iron(III) antimonate (#109) was studied in r2SCAN+U, where its heat of formation equals -1.69 eV/atom.
CsSe4 (cesium selenide) (#57) was studied in r2SCAN+rVV10, where its computed E_gap equals 1.09 eV.